[PBEsol on HSE06 geometries] amorphous Al2O3 on β-Ga2O3(-201), O vacancy (charge +2; 1.0 Å into the amorphous Al2O3 from the interface; nearest its centre are O at 2.1 Å, Al at 2.2 Å and Al at 2.2 Å) in a stack (remark: atoms' shifts narrowly missed their lab check; one small model of the interface; the glass has partly ordered): defect-induced initial-state O 1s CLS of a single atom at 3.2 Å from the centre of the defect = 0.55 eV, defect-induced initial-state O 1s CLS of a single atom at 3.4 Å from the centre of the defect = 0.82 eV, defect-induced initial-state O 1s CLS of a single atom at 3.5 Å from the centre of the defect = 0.72 eV, defect-induced initial-state Ga 2p CLS of a single atom at 3.5 Å from the centre of the defect = 0.81 eV, defect-induced initial-state Ga 2p CLS of a single atom at 3.6 Å from the centre of the defect = 0.52 eV
[DFT (PBEsol)] zinc cluster (n = 3) on a bare RuAl(110) substrate, adsorption only, no surface reaction (remark: the same calculation in r2SCAN+rVV10 missed its lab check): heaped or upright form energy, taken relative to the flat-lying form = 1.48 eV
[hybrid DFT (HSE06)] GaInO4Zn [P2/m], W_{In}-Va_{Zn} associate, Ga and Zn ordered in rows, charge 0, spin 1/2, on the In site with 6 O at a mean 2.19 Å, about C1 symmetry, nucleus: Ga with 5 O at 1.86 to 2.04 Å, 3.15 Å from the atom with the most spin (remark: sensitive to the k-mesh): ⁶⁹Ga nuclear quadrupole coupling eQV_zz/h = 20.7 MHz, electric field gradient asymmetry parameter = 0.71, net spin within the atom's Voronoi cell = 0.010 electrons, s-projected spin magnetization within the atom's PAW sphere = 0.008 electrons, p-orbital spin population in the atom's PAW sphere = 0.004 electrons
[HSE06+D3(BJ)] interstitially incorporated O close to where an amorphous HfO2 film meets a single layer of WS2, 0.1 Å into the monolayer WS2 from interface 1, bonded to 1 S at charge 0, bonded to 1 H + 1 Hf at charge -2 (remark: one site in one model; the defect moves or rebonds away from this site; this method missed its lab check; includes rebonding): mass-weighted distortion ΔQ (0/-2) = 10.5 amu^½ Å
[hybrid DFT (HSE06)] monoclinic HfO2 [P21/c], Mn on Hf's site, charge -2, 5 unpaired electrons: separation between manganese and its 7th closest neighboring oxygen atom = 2.42 Å, spring constant along the line from manganese to the 7th closest oxygen atom = -0.7 eV/Å²
[DFT (r2SCAN)] Ir [Fm-3m], freestanding 5.01-nm-thick (100)-oriented thin film, 26-layer slab at 300 K, current in the [011] direction, from site projections within atomic spheres: fraction of the ballistic conductance carried by surface states (more than 75% of their weight within 5 Å of the surface) = 1 %
[RPBE//r2SCAN+rVV10] amorphous Si2N2O with NH2, OH and NH surface densities of 1.7, 3.4 and 3.4 nm⁻², respectively, etch step (*NH)2(*O)SiF + HF(g) + NH3(g) → (*NH)2SiF2 + *OH + NH3(g) (HF breaking the Si-O back bond, with NH3 as the proton's relay), site: Si, initial bonds (Å): F 1.59, O 1.64, N 1.69, N 1.71, bond broken: 1.64 Å, cell area: 1.18 nm² (remark: not checked against measurements; its edge-sharing tetrahedra may be unusually reactive; one patch of a glass that a learned potential made; one site of one small amorphous model; the surface is metastable, as it has a lower form): relative energy of the separated products (separated reactants = 0) = -0.53 eV, energy change on forming the adsorbed products from the separated reactants = -0.26 eV, E_des of the gaseous product = -0.27 eV
[hybrid DFT (HSE06)] orthorhombic Hf0.5Zr0.5O2(100) on amorphous SiO2, O atom (bonded to 1 Si at 1.64 Å, 1 Hf at 2.16 Å and 1 Zr at 2.20 Å; 3.1 Å from the defect's centre; 0.1 Å into the orthorhombic Hf0.5Zr0.5O2 from the interface) at an O vacancy with added 2 H (charge +2; at the interface) in a stack (remark: one small model of the interface; the alloy is an ordered stand-in): q_IAO(O) in the ground state = -0.84 e